Simulation summary

gaseous MoO(OH), name: hydroxooxomolybdenum; r2SCAN-D4//ωB97X-D3(BJ) (remark: not checked against measurements); vertical ionization potential: 8.17 eV; IE_ad: 8.07 eV; vertical electron affinity (VEA): 0.69 eV; adiabatic electron affinity (EA_a): 0.77 eV; vertical electron detachment energy of the anion: 0.77 eV
gaseous InHBr2, name: dibromohydridoindium; PBE0-D3(BJ)//ωB97X-D3(BJ) (remark: not checked against measurements); vertical ionization potential: 10.18 eV; IE_ad: 9.70 eV; vertical electron affinity (VEA): 0.55 eV; adiabatic electron affinity (EA_a): 1.79 eV; vertical electron detachment energy of the anion: 2.72 eV
gaseous BeBr2, name: beryllium dibromide; PBE0-D3(BJ)//ωB97X-D3(BJ) (remark: not checked against measurements); vertical ionization potential: 10.78 eV; IE_ad: 10.81 eV; adiabatic electron affinity (EA_a): 0.58 eV; vertical electron detachment energy of the anion: 1.61 eV
gaseous IrHCl2, name: dichlorohydridoiridium; r2SCAN-D4//ωB97X-D3(BJ) (remark: not checked against measurements); vertical ionization potential: 9.48 eV; IE_ad: 9.45 eV; vertical electron affinity (VEA): 2.56 eV; adiabatic electron affinity (EA_a): 2.70 eV; vertical electron detachment energy of the anion: 2.86 eV
gaseous GeMe(CF3), name: methyl(trifluoromethyl)germanium; r2SCAN-D4//ωB97X-D3(BJ) (remark: not checked against measurements); vertical ionization potential: 9.16 eV; IE_ad: 8.66 eV; vertical electron affinity (VEA): 1.38 eV; adiabatic electron affinity (EA_a): 1.54 eV; vertical electron detachment energy of the anion: 1.62 eV
gaseous HfCp2Me2, name: bis(cyclopentadienyl)dimethylhafnium; ωB97M-V//ωB97X-D3(BJ) (remark: not checked against measurements; an electronic state is unsure); vertical ionization potential: 8.58 eV
gaseous MoSCl, name: chlorosulfidomolybdenum; B2GP-PLYP-D3(BJ)//ωB97X-D3(BJ) (remark: not checked against measurements; spin-contaminated); vertical ionization potential: 8.63 eV; IE_ad: 8.21 eV; vertical electron detachment energy of the anion: 2.22 eV
gaseous SnMe3, name: trimethyltin; CCSD(T)//ωB97X-D3(BJ) (remark: not checked against measurements); vertical ionization potential: 7.23 eV; IE_ad: 6.36 eV; vertical electron affinity (VEA): 0.97 eV; adiabatic electron affinity (EA_a): 1.63 eV; vertical electron detachment energy of the anion: 2.03 eV